{"compound": "bare Ge(100), with buckled dimers (p(2×2))", "system": "Ti atom (bonded to 4 Cl, and to Ge of the surface) of intact adsorbed TiCl4, coverage 0.78 per nm²", "method": "r2SCAN ΔSCF on r2SCAN+rVV10 geometries", "remark": "its lab check passed, but had no case like this; its calibration, in a metal, may not carry over; less sure, as electrons probably drifted into a level that the hole pulls down; less sure for a transition metal in a compound", "core-level Ti 2p3/2 binding energy (from the vacuum level of the adsorbate-free surface, calibrated to one measured line) [eV]": 460.94}
{"compound": "clean (100) surface of TiN", "system": "Ti atom (in Cl2Ti; bonded to 2 Cl, and to N of the surface) of the adsorbed product of the step TiCl3* → TiCl2* + Cl* (earlier: TiCl4 dissociates at its bond to Cl), surface coverage 0.86 nm⁻²", "method": "RPBE ΔSCF on r2SCAN+rVV10 geometries", "remark": "its lab check passed, but had no case like this; its calibration, in a metal, may not carry over; the product may have lower forms; less sure for a transition metal in a compound", "core-level Ti 2p3/2 binding energy (from the Fermi level, calibrated to one measured line) [eV]": 454.23}